crystal & space group & system & theory & remark & result \\
\hline
YPdTl & P31m & Au substituting for Tl, 1 in 9 & SOGGA & - & near-Fermi-level density of states (DOS, window half-width ≈ 0.4 eV) 0.631 states/eV per atom \\
CsCl-type PdYb & - & neutral palladium-on-ytterbium antisite defect (Pd(Yb)), 32-atom supercell & DFT (r2SCAN) & doubtful: the average over energy may be far from the value at the Fermi level itself, and can even change the other way & near-Fermi-level density of states (DOS, window half-width ≈ 0.4 eV) 7.913 states/eV per atom \\
PbInZn4Hf6 & I4/mmm & - & optB88-vdW & - & near-Fermi-level density of states (DOS, window half-width ≈ 0.4 eV) 0.739 states/eV per atom \\
CdNa6Ge2 & C2/m & neutral cadmium vacancy defect (Vac(Cd)), 36-atom supercell & hybrid DFT (HSE06) & - & near-Fermi-level density of states (DOS, window half-width ≈ 0.4 eV) 0.285 states/eV per atom \\
AlCuZr & P-6m2 & neutral interstitial boron atom (B(i)), 36-atom supercell & hybrid DFT (HSE06) & - & near-Fermi-level density of states (DOS, window half-width ≈ 0.4 eV) 0.400 states/eV per atom \\
Zn6Au8TiHf & Cmmm & - & DFT (r2SCAN) & - & near-Fermi-level density of states (DOS, window half-width ≈ 0.4 eV) 0.425 states/eV per atom; excess enthalpy over a mechanical mixture of Cmmm TiAu4Zn3 and Cmmm HfAu4Zn3 -1.917 meV/atom \\
VNb4TaC3 & P1 & neutral vanadium vacancy defect (Va(V)), 36-atom supercell & DFT (r2SCAN) & - & near-Fermi-level density of states (DOS, window half-width ≈ 0.4 eV) 0.478 states/eV per atom \\
Ir4YSr & F-43m & sodium incorporated on the strontium sublattice (Na(Sr)), substitution level 1/4 & hybrid DFT (HSE06) & - & near-Fermi-level density of states (DOS, window half-width ≈ 0.4 eV) 0.449 states/eV per atom \\
La2BiO2 & I4/mmm & Na substituting for La, 1 in 10 & DFT-PBEsol & - & near-Fermi-level density of states (DOS, window half-width ≈ 0.4 eV) 0.142 states/eV per atom \\
ZrWN & P4/nmm & P substituting for N, 1 in 8 & HISS & - & near-Fermi-level density of states (DOS, window half-width ≈ 0.4 eV) 0.543 states/eV per atom \\
BaCu2Ga5 & Immm & Ni substituting for Cu, 1 in 8 & HSE03 & - & near-Fermi-level density of states (DOS, window half-width ≈ 0.4 eV) 0.288 states/eV per atom \\
Cu4CdCaO6 & Pmm2 & - & DFT (r2SCAN) & - & near-Fermi-level density of states (DOS, window half-width ≈ 0.4 eV) 0.286 states/eV per atom; excess enthalpy over a mechanical mixture of Pmmn CaCu2O3 and Pmmn CdCu2O3 1.381 meV/atom \\
Zr2Hf2CN & C2 & - & DFT-PBEsol & - & near-Fermi-level density of states (DOS, window half-width ≈ 0.4 eV) 0.534 states/eV per atom; excess enthalpy over a mechanical mixture of I-4m2 Zr4CN and I-4m2 Hf4CN 1.900 meV/atom \\
PtLaGe2 & Cmcm & - & BEEF-vdW & - & near-Fermi-level density of states (DOS, window half-width ≈ 0.4 eV) 0.408 states/eV per atom \\
Ru2LaMgGe2 & P4mm & neutral germanium-on-ruthenium antisite defect (Ge(Ru)), 24-atom supercell & DFT-PBEsol & - & near-Fermi-level density of states (DOS, window half-width ≈ 0.4 eV) 0.495 states/eV per atom \\
Hf6C3O2 & C2/m & - & DFT (LDA) & - & near-Fermi-level density of states (DOS, window half-width ≈ 0.4 eV) 0.287 states/eV per atom \\
AgPd5Y2 & I4/mmm & - & r2SCAN+SOC & - & near-Fermi-level density of states (DOS, window half-width ≈ 0.4 eV) 0.169 states/eV per atom \\
Pt2Rh & I41/amd & - & DFT-PBEsol & - & near-Fermi-level density of states (DOS, window half-width ≈ 0.4 eV) 1.586 states/eV per atom \\
NiPtCa2N & P4/mmm & tin incorporated on the platinum sublattice (Sn(Pt)), substitution level 1/6 & hybrid DFT (HSE06) & - & near-Fermi-level density of states (DOS, window half-width ≈ 0.4 eV) 0.384 states/eV per atom \\
Al3Cu2RhHf3 & P31m & - & DFT-PBEsol & - & near-Fermi-level density of states (DOS, window half-width ≈ 0.4 eV) 0.653 states/eV per atom \\
MgLaSb2 & P4/nmm & - & HSEsol & - & near-Fermi-level density of states (DOS, window half-width ≈ 0.4 eV) 0.377 states/eV per atom \\
Nb2ZrHf2S10 & P3m1 & neutral sulfur vacancy defect (Vac(S)) (site 9 of 10), 45-atom supercell & rVV10 & - & near-Fermi-level density of states (DOS, window half-width ≈ 0.4 eV) 0.326 states/eV per atom \\
Cu5Au6 & Immm & silver incorporated on the gold sublattice (Ag(Au)) (next to 5 Au and 6 Cu), substitution level 1/18 & DFT (r2SCAN) & doubtful: the cells may differ in a second way, such as a distortion that only some of them made, so their differences needn't come from the stated change & near-Fermi-level density of states (DOS, window half-width ≈ 0.4 eV) 0.285 states/eV per atom \\
La2Ir3Ga & R-3m & neutral Ga vacancy, 24-atom cell & DFT-PBEsol & - & near-Fermi-level density of states (DOS, window half-width ≈ 0.4 eV) 0.582 states/eV per atom \\